Simulation summary

formula; symmetry; system; method; remark; result
dipolar dissociation (DD) channel e⁻ + FeI3 → I⁻ + [FeI2]⁺ + e⁻ (gas phase); -; -; PBE0-D3(BJ)//ωB97X-D3(BJ); "not checked against measurements; a ground state's spin is unsure"; 0 K thermochemical limit for the reaction 7.51 eV
an O vacancy with added 2 F near the interface of amorphous SiO2 on amorphous InGaZnO4; -; 5.6 Å into the amorphous SiO2 from interface 1; HSE06; "one site in one model; not checked against measurements"; "F binding energy, positive when bound, referenced to 2 separate F_i 3.8 Å into a-SiO2, E_F at mid-gap of a-InGaZnO4 2.71 eV; F binding energy, positive when bound, referenced to 2 separate F_i 3.8 Å into a-SiO2, E_F at the CBM of a-InGaZnO4 2.58 eV"
CH2CHC(O)CHCHCHC* → CH2CHC(O)CHCCHC* + H* on Rh(111); -; -; r2SCAN+rVV10//rev-vdW-DF2; "not checked against measurements; the slab's lower magnetic state isn't used"; reaction energy at infinite separation of the adsorbed species -0.02 eV
Ti substituting for Al at the (211) twin boundary in θ-CuAl2; -; 1.36 solute atoms per nm²; RPBE; "not checked against measurements; may include another fault beside the boundary"; most-stable-site segregation energy, bulk CuAl2 same-site reference, negative when bound -0.54 eV
gas-phase dissociative electron attachment e⁻ + Al(NEtMe)2 → Al(NEtMe) + NEtMe⁻; -; -; PBE0-D3(BJ)//ωB97X-D3(BJ); not checked against measurements; 0 K thermochemical limit for the reaction 1.46 eV
a-InGaZnO4 (cooling rate 3 K/ps); -; "O atom (bonded to 4 Zn; 2.91 Å from the defect) at an O vacancy (charge +2; the missing O was bonded to 2 In, 1 Ga and 1 Zn; nearest metals Zn at 2.0 Å, In at 2.4 Å, Ga at 2.6 Å, In at 2.8 Å and Zn at 3.2 Å)"; HSE06 on r2SCAN geometries; "such values missed their lab check; a learned potential made the glass"; ¹⁷O C_Q 1.59 MHz
second TS of Si-N bond scission by the H2F3⁻ ion in aqueous solution (Si(OH)3-NH2 cluster model of silicon nitride); -; "3 further explicit waters, etchant at 1 mol/L, associative path; at this point: Si-N breaks"; B3LYP-D4/C-PCM; -; "interatomic distance r(Si-N) for the bond to the departing group 2.752 Å; imag. freq. (abs. value) 103 cm⁻¹"
AlN (aluminum nitride); -; Ta_i, chemical potentials referenced to the elemental phases; HSE06; "a lower state may be missing; a hybrid suits this metal reservoir poorly; not checked against measurements"; "E_form (E_F at midgap) 9.64 eV; stable charge state q at midgap E_F 3 e; E_f(q = +3, E_F = E_VBM) 1.25 eV; E_f(q = +2, E_F = E_VBM) 4.21 eV; E_f(q = +1, E_F = E_VBM) 7.80 eV; E_f(q = 0, E_F = E_VBM) 12.04 eV"
neutral N atom interacting with a neutral O atom in vacuum; -; Φ = V/V_C, with V_C the bare-nucleus Coulomb repulsion, lowest electronic state found; scalar-relativistic r2SCAN; not checked against measurements; "screening function Φ(R = 0.05 Å) 0.718; screening function Φ(R = 0.07 Å) 0.643; screening function Φ(R = 0.1 Å) 0.550; screening function Φ(R = 0.125 Å) 0.484; screening function Φ(R = 0.15 Å) 0.426; screening function Φ(R = 0.2 Å) 0.333"
the gas-phase reaction RuCl2(CO)3 → RuCl(CO)3 + Cl; -; -; RPBE//PBE0-D3(BJ); not checked against measurements; ΔH_r(T = 298 K) 283.6 kJ mol⁻¹
the reaction BO* → B* + O* on Ir(211); -; -; r2SCAN+rVV10//rev-vdW-DF2; not checked against measurements; reaction energy at infinite separation of the adsorbed species 0.12 eV
CO2 adsorbed on bare TiN(100); -; coverage 0.86 per nm², intact; r2SCAN+rVV10; -; "adsorbate net charge from Bader analysis -0.50 e; adsorbate-induced work function change 0.83 eV"
amorphous In-Zn-O with In:Zn = 1:2; -; "In atom (neighbours O at 2.18, 2.21, 2.24 and 2.36 Å; H at 2.04 Å; nearest metal Zn at 2.98 Å; 2.04 Å from the defect) with the most spin in its sphere at an O vacancy holding one H (charge 0; as H on metal; the missing O was bonded to 1 In and 2 Zn; nearest metals Zn at 1.8 Å, Zn at 2.0 Å, In at 2.1 Å, In at 3.2 Å and Zn at 3.3 Å)"; LAK on r2SCAN geometries; "a learned potential made the glass; it may ionize in a larger cell; this form is never the stable one in HSE06"; "s-orbital spin population in the atom's PAW sphere 0.080 electrons; p spin population ρ_p inside the atom's PAW sphere 0.045 electrons; n_d↑ − n_d↓ in the atom's PAW sphere 0.005 electrons"
S at the Σ27 (115) symmetric tilt grain boundary (tilt axis [1-10]) in fcc Cu; -; solute on the Cu site 2.0 Å away from the interface plane, boundary area of 1.00 nm² per solute atom; r²SCAN; this method missed its lab check; energy of the segregated solute minus that of the solute on a substitutional site in bulk Cu -0.34 eV
amorphous multicomponent oxide with In, Ga and Zn cations in a mole ratio of 10:1:1; -; "In atom (bonded to 5 O; 3.06 Å from the defect) at interstitial H (charge +1; as a hydroxyl; nearest metals Ga at 2.4 Å, In at 2.6 Å, In at 2.9 Å, In at 3.1 Å and In at 3.3 Å)"; LAK on r2SCAN geometries; "such values missed their lab check, which had only other elements; a learned potential made the glass; includes a lasting rearrangement of the glass"; indium-115 quadrupolar coupling C_Q -199 MHz
Cl dopant at the O site of amorphous In-Ga-O with cation ratio In:Ga = 3:1; -; O site originally coordinated by two Ga (1.89, 1.98 Å) and two In (2.15, 2.45 Å), Fermi level at the CBM, relative to ½Cl2 and ½O2; HISS; "a learned potential made the glass; not checked against measurements; one site in one model"; E_f (q = +1) 2.63 eV
gas-phase electron–ReO2(NH2) collision process yielding the ReO(NH2)⁺ fragment ion, a neutral O atom and 2 free electrons; -; -; PBE0-D3(BJ)//ωB97X-D3(BJ); not checked against measurements; 0 K thermochemical limit for the reaction 14.94 eV
NbN (niobium nitride); P-6m2; diffusion of interstitial Al; PBEsol on r2SCAN geometries; not checked against measurements; "migration barrier within the (001) plane 3.02 eV; upper bound on the migration barrier for three-dimensional diffusion 3.96 eV; transition-state solution energy of Al, highest saddle, vs. elemental bulk Al 10.85 eV"
saddle point for the gas-phase MoF6 + SiH2Cl2 → MoHF5 + SiHCl2F ligand-exchange reaction; -; singlet reaction channel; ωB97X-D3(BJ); -; "unsigned imaginary frequency ν_i 143 cm⁻¹; molybdenum–silicon interatomic distance for the additional bond joining the reactants 3.01 Å; Mayer bond index of the additional Mo–Si bond joining the two reactants 0.22; sum of Hirshfeld charges on the atoms of the first reactant -0.02 e"
the first transition state in the aqueous cleavage of the Si-O bond of Si(OH)3-OAl(OH)3⁻ (a cluster model of a silicate of Al) by HF; -; "3 further explicit waters, etchant at 1 mol/L, associative path; at this point: Si-F forms"; ωB97M-V/SMD//B3LYP-D4; -; "WBI of the Si–O bond to the leaving group 0.78; IAO charge on the central Si atom 1.90 e; leaving-oxygen IAO charge -1.07 e; Si-F Wiberg bond order (forming bond) 0.23"
non-crystalline Al2O3 with 7.2 surface OH groups per square nanometer; -; "reaction [C4H10O3P]* + Mo(CO)6 → [C4H10O3P]Mo(CO)5* + CO at a full inhibitor layer of butylphosphonic acid (bound by BuPO3H2 + OH* → PC4H10O3* + H2O; 5.4 per nm²), cell footprint 1.11 nm², gas pressure set to 10 Pa"; transition-state theory on rev-vdW-DF2//r2SCAN+rVV10; "not checked against measurements; a higher saddle may lie on the way; from a constrained structure, not a true saddle; one patch of a glass that a learned potential made; the constraint may raise the top; the reference layer relaxed to a lower form; the slab has a lower form; with estimated vibrations"; "Arrhenius E_a of the reaction from the adsorbed state at 250 °C 2.48 eV; decadic logarithm of the rate coefficient in s⁻¹ for reaction out of the adsorbed state at 250 °C -11.6; log10 of the probability of reaction per gas-surface collision at 250 °C -25.3"
non-crystalline Ta2O5 with 4.7 surface OH per nm²; -; reaction O-H* + Zr(NMe2)4 → O-Zr(NMe2)3* + HNMe2 (first ligand exchange), cell cross-section 1.27 nm² parallel to the surface; RPBE//r2SCAN+rVV10; "r2SCAN+rVV10 missed its lab check on barriers; a barrierless path may exist; a lower path may exist; one patch of a glass that a learned potential made"; "activation barrier from the adsorbed state 0.14 eV; E_TS relative to separated reactants 0.47 eV; activation energy of the reverse reaction starting from the adsorbed products 0.55 eV"
amorphous multicomponent oxide with In, Ga and Zn cations in a mole ratio of 4:1:1; -; "In atom (neighbours O at 2.02, 2.12, 2.25 and 2.43 Å; H at 1.80 Å; nearest metal In at 3.27 Å; 1.8 Å from the defect) at an O vacancy holding one H (charge 0; as H on metal; the missing O was bonded to 3 In and 1 Ga; nearest metals In at 2.1 Å, In at 2.4 Å, Ga at 2.6 Å, In at 3.0 Å and In at 3.0 Å)"; LAK on r2SCAN geometries; "not checked against measurements; a learned potential made the glass; the isotropic part lacks core polarization; this form is never the stable one in HSE06"; "¹¹⁵In isotropic hyperfine coupling constant 117 MHz; ¹¹⁵In HFCC (smallest-magnitude principal component) 110 MHz; ¹¹⁵In HFCC (intermediate-magnitude principal component) 110 MHz; principal ¹¹⁵In hyperfine coupling constant of greatest magnitude 130 MHz"
gas-phase reaction AlH2Cl → AlH2 + Cl; -; -; a collision-limit estimate on PBE0-D3(BJ) with Lindemann falloff; not checked against measurements; common logarithm of an upper bound to k in s⁻¹ at 300 °C, N2 bath gas at 100 Pa -31.7
S_ads on free-standing monolayer puckered GeS; -; -; HSE06; "a charge is only barely stable; such values missed their lab check"; "donor level (+1/0) above E_v 0.07 eV; donor level (+1/0) below E_c 2.38 eV; vacuum-aligned ε(+1/0) -5.52 eV"
Y/Nb co-substituted Pca2₁ ZrO2 (Y on 3.12% of cation sites, Nb on 3.12% of cation sites); -; σ = 0, Zr30YNbO64 SQS (one configuration), monodomain, direction 1 = longest axis, direction 3 = +P defined from the fluorite structure; HSE06; not checked against measurements; "second-order elastic constant C11 334 GPa; second-order elastic constant C22 397 GPa; second-order elastic constant C33 390 GPa; second-order elastic constant C23 128 GPa; second-order elastic constant C13 95 GPa; second-order elastic constant C12 127 GPa"
O adatom defect in free-standing monolayer h-BN; -; -; r2SCAN+rVV10; "the carrier is lower when delocalised; such values missed their lab check"; "donor level (+1/0) above E_v -1.81 eV; vacuum-aligned ε(+1/0) -7.85 eV"
As2KRh2; I4/mmm; cell and coordinates from the r²SCAN meta-GGA; HSE06 + Boltzmann transport with a constant mean free path; "the same calculation in r2SCAN missed its lab check; so anisotropic that a polycrystal's value can lie far from the mean"; "ordinary Hall effect (OHE) coefficient in a weak a-axis magnetic field at 295 K (negative for electrons) -7.73 ×10⁻¹⁰ m³/C; ordinary weak-field Hall coefficient at 295 K with the field along the c axis (negative for electron-like carriers) -8.20 ×10⁻¹⁰ m³/C; directional mean of the ordinary Hall coefficient for ω_cτ ≪ 1 at 295 K (R_H < 0 for electrons) -7.88 ×10⁻¹⁰ m³/C"
Ru(0001) with an adatom; -; reaction Ru* + HCOOH(g) → Ru(HCOO)* + 0.5 H2(g) at the added Ru atom (originally bonded to 3 Ru), 1.57 nm² cell; RPBE//r2SCAN+rVV10; "not checked against measurements; its electronic state is in doubt"; ligand-uptake reaction energy -0.70 eV
4H-SiC; P63mc; Hf on C's site, 4H polytype, hexagonal (h) C site, charge +2, Hf relaxed off the site, like an interstitial beside a vacancy, no free-carrier scattering, 1e20 defects/cm³, averaged over directions; PBEsol (partly with r2SCAN force constants) + T-matrix and Boltzmann transport; "the same calculation in r2SCAN missed its lab check on dopants that give free carriers; the defect's scattering is probably a little low; from a small supercell, whose images affect the defect strongly"; "relative lowering of the 300 K lattice thermal conductivity 79 %; defect-induced thermal resistivity at 300 K 9.0 m K/kW"
Rh3Y; P63/mmc; cell and coordinates from the r²SCAN meta-GGA; r2SCAN+SOC + Boltzmann transport with a constant relaxation time; the same calculation in r2SCAN missed its lab check on Hall coefficients for a constant mean free path; "ordinary Hall effect (OHE) coefficient in a weak a-axis magnetic field at 295 K (negative for electrons) -1.31 ×10⁻¹⁰ m³/C; ordinary weak-field Hall coefficient at 295 K with the field along the c axis (negative for electron-like carriers) 2.26 ×10⁻¹⁰ m³/C; directional mean of the ordinary Hall coefficient for ω_cτ ≪ 1 at 295 K (R_H < 0 for electrons) -0.123 ×10⁻¹⁰ m³/C"
ZnO (space group P63mc) doped with 2.6×10²¹ cm⁻³ Y (6.25% of the Zn sublattice); -; regularly spaced neutral dopants, constrained to the pristine r2SCAN cell, no SO coupling; TASK on r2SCAN geometries; not checked against measurements; rms electron–defect scattering matrix element of the dopant multiplied by supercell volume Ω, for q = 0.60 Å⁻¹ at 1.05 eV from the conduction band edge 38 eV Å³